Calculated properties

Formula  Case  Functional  Remark  Upper bound on the rate constant as log10(k/s⁻¹), 300 °C, 100 Pa N<sub>2</sub>
gas-phase reaction CH3NCNCH3 → CH3NCN + CH3  -  a collision-limit estimate on r2SCAN-D4//PBE0-D3(BJ) with Lindemann falloff  not checked against measurements  -6.0
gas-phase reaction IrCp(CO)2 → IrCp(CO) + CO  -  a collision-limit estimate on r2SCAN-D4//PBE0-D3(BJ) with Lindemann falloff  not checked against measurements; a ground state's spin is unsure; the products need a change of spin  -8.6
gas-phase reaction cyclo[C(C(CH3)2)CHCHC(CH2)CHCH] → cyclo[C(C(CH2)(CH3))CHCHC(CH2)CHCH] + H  -  a collision-limit estimate on ωB97M(2)//PBE0-D3(BJ) with Lindemann falloff  not checked against measurements  -8.9
gas-phase reaction Al(N(CH3)2)2(hfac) → Al(N(CH3)2)2 + hfac  hfac: hexafluoroacetylacetonate  a collision-limit estimate on PBE0-D3(BJ) with Lindemann falloff  not checked against measurements  -29.0
gas-phase reaction AlCpCl2 → AlCl2 + Cp  -  a collision-limit estimate on PBE0-D3(BJ) with Lindemann falloff  not checked against measurements  -10.9
gas-phase reaction AlHBr2 → AlBr2 + H  -  a collision-limit estimate on ωB97M(2)//PBE0-D3(BJ) with Lindemann falloff  not checked against measurements  -18.5
gas-phase reaction Ir(cod)Cp → Ir(cyclo[CH2CH2CHCHCH2CHCHCH])Cp + H  cod: 1,5-cyclooctadiene  a collision-limit estimate on ωB97M(2)//PBE0-D3(BJ) with Lindemann falloff  not checked against measurements  -17.7
gas-phase reaction AlH2(MeCp) → AlH + MeCpH  MeCpH: 1-methylcyclopentadiene  transition-state theory on r2SCAN-D4//PBE0-D3(BJ) with Lindemann falloff  the same calculation in ωB97M-V missed its lab check on main-group rates; the saddle lies below the separated products; a bond opens before this saddle, over an unknown barrier  -5.4